Relaxed structures from a DFT study of Zr at the coincidence interface of Mo(110) with bcc Ta(110)

They can include metastable forms and reference structures, such as a clean host or a free molecule. Learned potentials proposed many of the starting structures, and made any amorphous part.

A periodic cell (Mo54Ta32Zr), relaxed in r2SCAN with the first 17 atoms held:
87
Lattice="8.1857 0 0 -2.7286 7.7175 0 -0.6268 1.2572 22.9193" pbc="T T T"
Ta 3.364 1.287 19.558
Ta 6.138 2.074 19.581
Ta 0.764 3.126 19.567
Ta 3.575 4.18 19.581
Ta -1.836 4.964 19.558
Ta 0.819 6.128 19.581
Ta 3.491 6.987 19.611
Ta -2.021 7.843 19.581
Mo 5.173 5.881 21.932
Mo 1.683 8.348 21.932
Mo 3.439 3.192 22.01
Mo 6.141 3.328 22.01
Mo -0.281 5.822 22.01
Mo 2.494 5.797 21.977
Mo -1.053 8.415 22.01
Mo 4.36 8.436 21.977
Mo 0.693 3.268 22.154
Mo 0.416 0.719 1.305
Mo 3.182 0.69 1.295
Mo 5.887 0.717 1.306
Mo -0.533 3.322 1.299
Mo 2.239 3.288 1.305
Mo 4.955 3.298 1.307
Mo -1.409 5.875 1.309
Mo 1.337 5.851 1.305
Mo 4.06 5.863 1.285
Mo 1.324 2.007 3.509
Mo 4.057 2.005 3.519
Mo 6.781 2.005 3.516
Mo 0.424 4.576 3.509
Mo 3.151 4.574 3.521
Mo 5.87 4.582 3.524
Mo -0.493 7.147 3.505
Mo 2.246 7.143 3.512
Mo 4.96 7.153 3.517
Mo 0.404 0.727 5.742
Mo 3.164 0.74 5.716
Mo 5.874 0.722 5.746
Mo -0.499 3.29 5.745
Mo 2.241 3.293 5.745
Mo -1.417 5.84 5.714
Mo 1.342 5.853 5.741
Mo 4.056 5.859 5.745
Mo 4.965 3.29 5.752
Mo 1.307 2.049 7.981
Mo 4.06 2.01 7.986
Mo 6.777 2.008 7.99
Mo 0.434 4.533 7.981
Mo 3.152 4.569 7.991
Mo 5.868 4.569 7.994
Mo 2.286 7.146 7.98
Zr -0.49 7.15 7.975
Mo 4.919 7.15 7.983
Mo 0.427 0.705 10.217
Mo 3.16 0.737 10.233
Mo 5.881 0.715 10.213
Mo -0.482 3.28 10.208
Mo 2.23 3.294 10.214
Mo 4.97 3.297 10.217
Mo -1.417 5.837 10.232
Mo 1.312 5.866 10.219
Mo 4.04 5.868 10.208
Mo 5.806 4.481 12.446
Ta 6.896 1.946 12.494
Ta 4.121 2.096 12.483
Ta 0.296 4.559 12.534
Ta 3.055 4.664 12.496
Ta 4.996 7.03 12.521
Ta 1.416 1.996 12.565
Ta -0.498 7.133 12.602
Ta 2.201 7.233 12.561
Ta -1.849 5.194 14.945
Ta 3.405 1.093 14.99
Ta 6.068 2.189 15.045
Ta 3.587 3.976 15.049
Ta 0.912 5.986 14.986
Ta 3.557 6.941 15.034
Ta -2.052 8.055 14.985
Ta 0.715 3.164 15.05
Ta 7.551 1.199 17.295
Ta 2.093 2.159 17.301
Ta 4.86 3.117 17.274
Ta -0.578 4.095 17.275
Ta 2.167 5.055 17.302
Ta 4.891 6.023 17.275
Ta -0.596 6.981 17.284
Ta 2.113 7.931 17.288

A slab (Mo54Ta32Zr), relaxed in r2SCAN with the first 17 atoms held:
87
Lattice="8.1857 0 0 -2.7286 7.7175 0 0 0 35.09" pbc="T T F"
Ta 0.708 0.125 13.314
Ta 3.364 1.287 13.292
Ta 6.138 2.074 13.314
Ta 0.764 3.126 13.301
Ta 3.575 4.18 13.314
Ta 6.35 4.964 13.292
Ta 0.819 6.128 13.314
Ta 3.491 6.987 13.344
Mo 4.412 0.63 15.666
Mo 1.676 0.697 15.743
Mo 7.089 0.718 15.71
Mo 3.439 3.192 15.743
Mo 6.141 3.328 15.743
Mo -0.281 5.822 15.743
Mo 2.494 5.797 15.71
Mo 5.173 5.881 15.666
Mo 0.693 3.268 15.888
Ta 4.87 0.215 6.508
Ta 7.596 1.195 6.508
Ta 2.141 2.145 6.511
Ta 4.862 3.117 6.507
Ta -0.602 4.087 6.507
Ta 2.13 5.036 6.51
Ta 4.853 6.016 6.505
Ta -0.597 6.976 6.507
Ta 0.762 0.216 8.708
Ta 3.49 1.192 8.711
Ta 6.222 2.143 8.707
Ta 0.769 3.117 8.717
Ta 3.501 4.09 8.711
Ta 6.233 5.041 8.707
Ta 0.776 6.018 8.709
Ta 3.498 6.975 8.706
Ta 4.85 0.234 11.009
Ta 7.581 1.182 11.013
Ta 2.122 2.16 11.03
Ta 4.867 3.118 11.015
Ta -0.585 4.075 11.018
Ta 2.135 5.059 11.021
Ta 4.873 6.005 11.005
Ta -0.598 6.973 11.014
Mo 2.559 1.949 17.947
Mo 3.432 7.121 17.946
Mo -0.206 1.976 17.959
Mo 5.265 1.975 17.96
Mo 1.611 4.549 17.96
Mo -1.162 4.578 17.957
Mo 4.325 4.556 17.967
Mo -2.037 7.134 17.966
Mo 0.71 7.109 17.966
Mo 1.608 0.685 20.171
Mo 4.338 0.689 20.184
Mo 7.066 0.693 20.186
Mo 0.706 3.262 20.179
Mo 3.436 3.268 20.174
Mo 6.158 3.262 20.169
Mo -0.205 5.84 20.178
Mo 2.52 5.838 20.184
Mo 5.245 5.838 20.187
Mo -0.208 1.978 22.406
Mo 2.521 1.977 22.431
Mo 5.253 1.975 22.411
Mo 4.337 4.549 22.403
Mo -1.114 4.551 22.415
Mo 1.611 4.556 22.405
Mo -2.024 7.129 22.401
Mo 0.705 7.123 22.41
Mo 3.429 7.12 22.406
Mo 1.649 0.697 24.642
Mo 7.078 0.707 24.631
Mo 0.681 3.276 24.643
Mo 3.425 3.256 24.61
Mo 6.156 3.25 24.636
Mo -0.208 5.837 24.644
Mo 5.246 5.835 24.608
Mo 4.37 0.688 24.658
Mo 2.493 5.843 24.674
Mo 2.51 2.052 26.719
Mo 5.297 1.946 26.788
Mo -0.237 2.001 26.81
Mo 1.616 4.499 26.806
Mo 4.351 4.548 26.799
Mo -2.072 7.13 26.789
Mo -1.097 4.526 26.869
Mo 3.536 7.12 26.881
Zr 0.721 7.12 27.186
Mo 5.406 5.74 28.588

A slab (Mo54Ta32Zr), relaxed in r2SCAN with the first 17 atoms held:
87
Lattice="8.1857 0 0 -2.7286 7.7175 0 0 0 35.09" pbc="T T F"
Ta 0.708 0.125 13.314
Ta 3.364 1.287 13.292
Ta 6.138 2.074 13.314
Ta 0.764 3.126 13.301
Ta 3.575 4.18 13.314
Ta 6.35 4.964 13.292
Ta 0.819 6.128 13.314
Ta 3.491 6.987 13.344
Mo 4.412 0.63 15.666
Mo 1.676 0.697 15.743
Mo 7.089 0.718 15.71
Mo 3.439 3.192 15.743
Mo 6.141 3.328 15.743
Mo -0.281 5.822 15.743
Mo 2.494 5.797 15.71
Mo 5.173 5.881 15.666
Mo 0.693 3.268 15.888
Ta 4.871 0.215 6.508
Ta 7.596 1.196 6.509
Ta 2.14 2.146 6.512
Ta 4.862 3.118 6.508
Ta -0.603 4.088 6.508
Ta 2.13 5.037 6.511
Ta 4.853 6.017 6.505
Ta -0.597 6.977 6.507
Ta 0.762 0.217 8.708
Ta 3.49 1.193 8.712
Ta 6.222 2.144 8.707
Ta 0.769 3.118 8.717
Ta 3.501 4.091 8.711
Ta 6.233 5.042 8.707
Ta 0.776 6.018 8.709
Ta 3.498 6.976 8.706
Ta 4.85 0.234 11.011
Ta 7.581 1.182 11.013
Ta 2.122 2.161 11.031
Ta 4.866 3.119 11.015
Ta -0.585 4.076 11.018
Ta 2.135 5.059 11.021
Ta 4.873 6.006 11.005
Ta -0.598 6.973 11.014
Mo 2.557 1.95 17.942
Mo 3.431 7.12 17.942
Mo -0.209 1.978 17.964
Mo 5.264 1.974 17.96
Mo 1.609 4.549 17.96
Mo -1.162 4.579 17.957
Mo 4.325 4.555 17.973
Mo -2.038 7.135 17.968
Mo 0.71 7.109 17.964
Mo 1.607 0.684 20.174
Mo 4.336 0.694 20.174
Mo 7.064 0.694 20.187
Mo 0.705 3.261 20.176
Mo 3.434 3.27 20.174
Mo 6.159 3.264 20.178
Mo -0.208 5.836 20.176
Mo 2.517 5.84 20.187
Mo 5.244 5.839 20.184
Mo -0.212 1.981 22.407
Mo 2.518 1.98 22.434
Mo 5.25 1.978 22.412
Mo 4.339 4.548 22.4
Mo -1.118 4.551 22.413
Mo 1.605 4.553 22.408
Mo -2.025 7.125 22.399
Mo 0.702 7.123 22.413
Mo 3.428 7.125 22.405
Mo 1.626 0.712 24.607
Mo 7.08 0.701 24.628
Mo 3.419 3.242 24.608
Mo 2.516 5.82 24.628
Mo 5.262 5.828 24.637
Mo 4.353 0.682 24.652
Mo 0.665 3.29 24.684
Mo 6.141 3.256 24.653
Mo -0.208 5.858 24.654
Mo 2.518 1.981 26.735
Mo -0.208 1.903 26.786
Mo 5.256 1.972 26.795
Mo 1.684 4.575 26.784
Mo 4.288 4.569 26.825
Mo 0.707 7.12 26.793
Mo -2.065 7.168 26.824
Mo 3.39 7.151 26.869
Zr -1.11 4.545 27.223
Mo 4.904 6.081 28.621

A slab (Mo54Ta32Zr), relaxed in r2SCAN with the first 17 atoms held:
87
Lattice="8.1857 0 0 -2.7286 7.7175 0 0 0 35.09" pbc="T T F"
Ta 0.708 0.125 13.314
Ta 3.364 1.287 13.292
Ta 6.138 2.074 13.314
Ta 0.764 3.126 13.301
Ta 3.575 4.18 13.314
Ta 6.35 4.964 13.292
Ta 0.819 6.128 13.314
Ta 3.491 6.987 13.344
Mo 4.412 0.63 15.666
Mo 1.676 0.697 15.743
Mo 7.089 0.718 15.71
Mo 3.439 3.192 15.743
Mo 6.141 3.328 15.743
Mo -0.281 5.822 15.743
Mo 2.494 5.797 15.71
Mo 5.173 5.881 15.666
Mo 0.693 3.268 15.888
Ta 4.871 0.215 6.508
Ta 7.597 1.195 6.509
Ta 2.141 2.146 6.512
Ta 4.862 3.117 6.508
Ta -0.602 4.087 6.508
Ta 2.131 5.037 6.511
Ta 4.853 6.017 6.506
Ta -0.596 6.976 6.508
Ta 0.762 0.216 8.709
Ta 3.49 1.193 8.712
Ta 6.222 2.143 8.708
Ta 0.769 3.117 8.717
Ta 3.502 4.09 8.711
Ta 6.234 5.041 8.708
Ta 0.777 6.018 8.71
Ta 3.498 6.975 8.706
Ta 4.85 0.234 11.01
Ta 7.582 1.181 11.013
Ta 2.122 2.16 11.031
Ta 4.867 3.119 11.016
Ta -0.584 4.075 11.019
Ta 2.135 5.059 11.022
Ta 4.873 6.005 11.006
Ta -0.598 6.973 11.015
Mo 2.562 1.954 17.948
Mo 3.435 7.126 17.944
Mo -0.204 1.983 17.965
Mo 5.267 1.98 17.962
Mo -1.16 4.585 17.957
Mo 1.614 4.553 17.961
Mo 4.33 4.56 17.97
Mo -2.033 7.14 17.965
Mo 0.713 7.114 17.966
Mo 1.612 0.694 20.173
Mo 4.345 0.7 20.177
Mo 7.072 0.702 20.186
Mo 0.711 3.269 20.172
Mo 3.439 3.279 20.173
Mo 6.164 3.271 20.179
Mo -0.201 5.846 20.176
Mo 2.525 5.846 20.186
Mo 5.248 5.848 20.186
Mo -0.202 1.986 22.415
Mo 2.528 1.988 22.424
Mo 5.253 1.991 22.413
Mo -1.107 4.56 22.408
Mo 1.619 4.564 22.414
Mo 4.347 4.561 22.408
Mo -2.019 7.133 22.408
Mo 0.706 7.136 22.412
Mo 3.431 7.138 22.408
Mo 1.627 0.716 24.644
Mo 7.078 0.721 24.639
Mo 3.431 3.266 24.644
Mo 6.165 3.265 24.639
Mo 2.514 5.84 24.639
Mo -0.189 5.858 24.641
Mo 5.254 5.852 24.607
Mo 4.362 0.695 24.663
Mo 0.694 3.288 24.663
Mo -0.233 2.011 26.807
Mo 2.53 1.991 26.752
Mo 5.287 1.974 26.812
Mo 4.337 4.545 26.782
Mo -1.13 4.578 26.846
Mo 1.594 4.59 26.807
Mo 0.733 7.114 26.811
Mo 3.454 7.127 26.849
Mo -2.008 7.158 26.782
Zr 5.244 5.863 28.837

A slab (Mo55Ta32Zr), relaxed in r2SCAN with the first 17 atoms held:
88
Lattice="8.1857 0 0 -2.7286 7.7175 0 0 0 35.09" pbc="T T F"
Ta 0.708 0.125 13.314
Ta 3.364 1.287 13.292
Ta 6.138 2.074 13.314
Ta 0.764 3.126 13.301
Ta 3.575 4.18 13.314
Ta 6.35 4.964 13.292
Ta 0.819 6.128 13.314
Ta 3.491 6.987 13.344
Mo 4.412 0.63 15.666
Mo 1.676 0.697 15.743
Mo 7.089 0.718 15.71
Mo 3.439 3.192 15.743
Mo 6.141 3.328 15.743
Mo -0.281 5.822 15.743
Mo 2.494 5.797 15.71
Mo 5.173 5.881 15.666
Mo 0.693 3.268 15.888
Zr 3.509 4.111 4.473
Ta 7.575 1.221 6.447
Ta -0.563 6.97 6.445
Ta 4.885 0.215 6.452
Ta 2.139 2.154 6.468
Ta -0.61 4.101 6.458
Ta 4.864 6.025 6.465
Ta 4.9 3.087 6.56
Ta 2.09 5.07 6.564
Ta 0.766 0.223 8.664
Ta 3.485 1.183 8.708
Ta 6.226 2.148 8.72
Ta 0.757 3.109 8.713
Ta 6.244 5.061 8.705
Ta 0.776 6.025 8.72
Ta 3.512 6.995 8.702
Ta 3.503 4.095 8.776
Ta 4.851 0.235 11.011
Ta 7.59 1.176 11.003
Ta 2.122 2.168 11.031
Ta 4.863 3.12 11.021
Ta -0.586 4.078 11.014
Ta 2.137 5.063 11.027
Ta 4.875 6.008 11.007
Ta -0.605 6.983 11.006
Mo 2.558 1.948 17.946
Mo 3.431 7.12 17.945
Mo -0.211 1.978 17.963
Mo 5.262 1.974 17.959
Mo 1.608 4.548 17.959
Mo -1.164 4.579 17.957
Mo 4.324 4.554 17.971
Mo -2.038 7.133 17.966
Mo 0.709 7.108 17.963
Mo 1.603 0.684 20.171
Mo 4.335 0.69 20.182
Mo 7.064 0.691 20.185
Mo 0.704 3.258 20.177
Mo 3.43 3.269 20.171
Mo 6.154 3.261 20.177
Mo -0.21 5.836 20.175
Mo 2.517 5.836 20.185
Mo 5.24 5.838 20.184
Mo -0.218 1.978 22.409
Mo 2.517 1.975 22.436
Mo 5.246 1.974 22.407
Mo -1.122 4.549 22.412
Mo 4.333 4.544 22.404
Mo 1.602 4.553 22.409
Mo -2.028 7.124 22.404
Mo 0.7 7.121 22.407
Mo 3.425 7.121 22.411
Mo 1.619 0.709 24.626
Mo 7.071 0.702 24.649
Mo 3.411 3.241 24.626
Mo 6.145 3.252 24.648
Mo -0.208 5.847 24.65
Mo 2.507 5.821 24.649
Mo 5.241 5.836 24.625
Mo 4.357 0.674 24.66
Mo 0.672 3.278 24.661
Mo 2.516 1.974 26.722
Mo 5.275 1.948 26.804
Mo -0.248 2.003 26.799
Mo 4.331 4.543 26.805
Mo 1.57 4.569 26.8
Mo -2.034 7.126 26.805
Mo 0.729 7.099 26.804
Mo -1.145 4.564 26.892
Mo 3.441 7.107 26.894
Mo 5.243 5.833 28.592

A slab (Mo54Ta32Zr), relaxed in r2SCAN with the first 17 atoms held:
87
Lattice="8.1857 0 0 -2.7286 7.7175 0 0 0 35.09" pbc="T T F"
Ta 0.708 0.125 13.314
Ta 3.364 1.287 13.292
Ta 6.138 2.074 13.314
Ta 0.764 3.126 13.301
Ta 3.575 4.18 13.314
Ta 6.35 4.964 13.292
Ta 0.819 6.128 13.314
Ta 3.491 6.987 13.344
Mo 4.412 0.63 15.666
Mo 1.676 0.697 15.743
Mo 7.089 0.718 15.71
Mo 3.439 3.192 15.743
Mo 6.141 3.328 15.743
Mo -0.281 5.822 15.743
Mo 2.494 5.797 15.71
Mo 5.173 5.881 15.666
Mo 0.693 3.268 15.888
Ta 4.87 0.214 6.508
Ta 7.595 1.195 6.509
Ta 2.14 2.145 6.512
Ta 4.861 3.117 6.508
Ta -0.603 4.087 6.508
Ta 2.129 5.036 6.511
Ta 4.852 6.016 6.505
Ta -0.598 6.976 6.507
Ta 0.761 0.216 8.708
Ta 3.489 1.192 8.712
Ta 6.221 2.143 8.707
Ta 0.768 3.117 8.717
Ta 3.501 4.09 8.711
Ta 6.233 5.041 8.707
Ta 0.776 6.017 8.709
Ta 3.497 6.975 8.706
Ta 4.849 0.233 11.01
Ta 7.581 1.181 11.013
Ta 2.122 2.16 11.031
Ta 4.866 3.118 11.015
Ta -0.585 4.075 11.018
Ta 2.135 5.059 11.021
Ta 4.873 6.005 11.005
Ta -0.598 6.973 11.014
Mo 2.556 1.949 17.948
Mo 3.431 7.122 17.947
Mo -0.211 1.977 17.965
Mo 5.262 1.975 17.959
Mo 1.608 4.548 17.955
Mo -1.162 4.578 17.959
Mo 4.323 4.556 17.971
Mo -2.038 7.133 17.965
Mo 0.711 7.108 17.964
Mo 1.608 0.681 20.168
Mo 4.332 0.695 20.181
Mo 7.065 0.692 20.183
Mo 0.704 3.258 20.185
Mo 3.426 3.272 20.174
Mo 6.151 3.264 20.176
Mo -0.206 5.834 20.176
Mo 2.518 5.838 20.192
Mo 5.245 5.836 20.183
Mo -0.201 1.996 22.385
Mo 2.518 1.984 22.439
Mo 5.231 1.986 22.405
Mo 4.33 4.545 22.406
Mo -1.118 4.55 22.414
Mo 1.601 4.555 22.419
Mo -2.013 7.114 22.399
Mo 0.699 7.117 22.407
Mo 3.413 7.104 22.384
Mo 1.669 0.709 24.644
Mo 5.258 5.783 24.648
Mo 4.304 0.68 24.679
Zr 7.066 0.69 24.664
Mo 0.672 3.289 24.688
Mo 3.405 3.255 24.65
Mo 6.126 3.301 24.672
Mo -0.203 5.842 24.672
Mo 2.494 5.813 24.671
Mo 2.518 1.998 26.765
Mo 5.254 1.97 26.847
Mo 1.571 4.59 26.841
Mo 4.334 4.558 26.848
Mo -2.015 7.133 26.838
Mo -0.222 2.063 26.884
Mo -1.128 4.563 26.939
Mo 0.73 7.1 26.853
Mo 3.394 7.093 26.972
Mo 5.237 5.878 28.623

A slab (Mo55Ta32Zr, net moment 1 μB), relaxed in r2SCAN with the first 17 atoms held:
88
Lattice="8.1857 0 0 -2.7286 7.7175 0 0 0 35.09" pbc="T T F"
Ta 0.708 0.125 13.314
Ta 3.364 1.287 13.292
Ta 6.138 2.074 13.314
Ta 0.764 3.126 13.301
Ta 3.575 4.18 13.314
Ta 6.35 4.964 13.292
Ta 0.819 6.128 13.314
Ta 3.491 6.987 13.344
Mo 4.412 0.63 15.666
Mo 1.676 0.697 15.743
Mo 7.089 0.718 15.71
Mo 3.439 3.192 15.743
Mo 6.141 3.328 15.743
Mo -0.281 5.822 15.743
Mo 2.494 5.797 15.71
Mo 5.173 5.881 15.666
Mo 0.693 3.268 15.888
Zr 3.56 4.163 4.462
Ta 7.571 1.23 6.445
Ta -0.556 6.969 6.444
Ta 4.887 0.206 6.455
Ta 2.137 2.151 6.46
Ta -0.617 4.102 6.46
Ta 4.875 6.041 6.458
Ta 4.898 3.082 6.566
Ta 2.088 5.064 6.566
Ta 0.766 0.223 8.665
Ta 3.485 1.185 8.707
Ta 6.233 2.141 8.728
Ta 0.76 3.11 8.713
Ta 6.242 5.057 8.706
Ta 0.769 6.029 8.727
Ta 3.51 6.99 8.704
Ta 3.501 4.094 8.771
Ta 4.85 0.235 11.009
Ta 7.588 1.175 11.004
Ta 2.12 2.165 11.032
Ta 4.863 3.12 11.018
Ta -0.586 4.077 11.013
Ta 2.137 5.062 11.024
Ta 4.875 6.009 11.007
Ta -0.604 6.981 11.005
Mo 2.559 1.948 17.946
Mo 3.431 7.12 17.945
Mo -0.209 1.977 17.963
Mo 5.264 1.973 17.959
Mo 1.609 4.547 17.959
Mo -1.163 4.579 17.957
Mo 4.326 4.554 17.971
Mo -2.037 7.133 17.966
Mo 0.71 7.108 17.963
Mo 1.606 0.683 20.17
Mo 4.338 0.69 20.181
Mo 7.067 0.691 20.184
Mo 0.706 3.258 20.177
Mo 3.433 3.269 20.17
Mo 6.157 3.26 20.177
Mo -0.208 5.836 20.174
Mo 2.52 5.836 20.184
Mo 5.242 5.838 20.184
Mo -0.215 1.977 22.408
Mo 2.521 1.975 22.435
Mo 5.25 1.973 22.406
Mo -1.119 4.549 22.411
Mo 4.336 4.544 22.403
Mo 1.605 4.553 22.407
Mo -2.025 7.124 22.403
Mo 0.704 7.12 22.406
Mo 3.428 7.121 22.41
Mo 1.624 0.71 24.624
Mo 7.075 0.702 24.647
Mo 3.415 3.241 24.624
Mo 6.149 3.252 24.646
Mo -0.204 5.847 24.648
Mo 2.511 5.82 24.647
Mo 5.246 5.836 24.624
Mo 4.362 0.674 24.659
Mo 0.677 3.278 24.659
Mo 2.521 1.974 26.72
Mo 5.28 1.948 26.801
Mo -0.243 2.003 26.797
Mo 4.336 4.543 26.802
Mo 1.575 4.569 26.797
Mo -2.028 7.126 26.803
Mo 0.734 7.099 26.801
Mo -1.139 4.564 26.89
Mo 3.446 7.107 26.892
Mo 5.243 5.837 28.588
